Simulation summary

| Formula | System | Theory | Remark | Result |
|---|---|---|---|---|
| amorphous HfO₂ with 6.7 OH/nm² | HfI4 adsorbed on a full inhibitor layer of butanethiol (bound by BuSH + OH* → C4H9S* + H2O; 3.3 per nm²), supercell area of 1.19 nm² | transition-state theory on HSE06-D3(BJ)//r²SCAN+rVV10 | not checked against measurements; one patch of a glass that a learned potential made; with estimated vibrations | Arrhenius Ea for molecular desorption at 250 °C 1.70 eV; log10 of the molecular desorption rate constant in s⁻¹ at 150 °C -1.3; log10 of the molecular desorption rate constant in s⁻¹ at 250 °C 2.5; log10 of the molecular desorption rate constant in s⁻¹ at 350 °C 5.2 |
| amorphous SiO2 with 4.1 OH per nm² | Hf(NO3)4 adsorbed, 1.45 nm² cell | transition-state theory on optB88-vdW//r²SCAN+rVV10 | not checked against measurements; one patch of a glass that a learned potential made; the slab has a lower form | Arrhenius Ea for molecular desorption at 250 °C 1.60 eV; log10 of the molecular desorption rate constant in s⁻¹ at 150 °C 1.6; log10 of the molecular desorption rate constant in s⁻¹ at 250 °C 5.3; log10 of the molecular desorption rate constant in s⁻¹ at 350 °C 7.7; log10 of the molecular desorption rate constant in s⁻¹ at 450 °C 9.5 |